Simulation summary

[r2SCAN with spin–orbit coupling] HfTi2V (space group P4/mmm): magnetic anisotropy constant = 0.33 MJ/m³, magnetic anisotropy energy = 0.15 meV per magnetic atom
[r2SCAN with spin–orbit coupling] CoS (space group P4/nmm): magnetic anisotropy constant = -0.59 MJ/m³, magnetic anisotropy energy = -0.12 meV per magnetic atom